Computed values

Q: What does PET-OMat-S (machine-learned potential) give for Zr$_{4}$Ti$_{4}$Cu$_{3}$Ag [I4mm]?
A: The highest zone-centre vibration of the computed cell is 271.5 cm⁻¹.

Task: estimate the DFT-LDA result for a film, in (11$\bar{2}$0) orientation, of W$_{2}$Al (about 13 Å thick ({110} on the underlying cubic axes), with Pt for the outermost Al).
Answer: density of states within about 0.2 eV of the Fermi level 0.741 states/eV per atom